Computed values

CuGa5Se8 (space group P-42m)
functional: r2SCANh
ΔHf: -0.70 eV atom⁻¹

BrTbTe (space group Pmmn)
functional: rev-vdW-DF2
ΔHf: -1.61 eV atom⁻¹

InO6ReSr (space group P-31c)
functional: r²SCAN
ΔHf: -2.11 eV atom⁻¹

ScCo3Al2 (space group P-3m1)
functional: r²SCAN
ΔHf: -0.44 eV atom⁻¹

carbon dioxide (space group Pa-3), spin-restricted
functional: r2SCAN+rVV10
ΔHf: -1.38 eV atom⁻¹

Ga2Mn5Si (space group I4/mmm)
functional: r²SCAN
ΔHf: -0.21 eV atom⁻¹

MgN2Nb (space group P6_3/mmc)
functional: r²SCAN
ΔHf: -1.26 eV atom⁻¹

Br16Cl8CrMo7 (space group Cm)
functional: r2SCAN+U+rVV10
ΔHf: -1.01 eV atom⁻¹

barium pentatitanate (space group P2_1/c)
functional: HSE
ΔHf: -3.23 eV atom⁻¹

Mg5Pd (space group P-62m)
functional: r²SCAN
ΔHf: -0.23 eV atom⁻¹

ordered BiAl2Te0.125Se3.875 (space group P1)
functional: HSEsol
ΔHf: -0.83 eV atom⁻¹

BaCrO6Te (space group C2)
functional: r²SCAN
ΔHf: -2.05 eV atom⁻¹

Mg3InGaO6 (space group R3m)
functional: HSEsol
ΔHf: -2.39 eV atom⁻¹

SrCu6Si2 (space group P4/mmm)
functional: r²SCAN
ΔHf: -0.18 eV atom⁻¹

La2PbPd2 (space group P4/mbm)
functional: r²SCAN
ΔHf: -0.91 eV atom⁻¹

LaO6RuSb (space group P312)
functional: r²SCAN
ΔHf: -2.08 eV atom⁻¹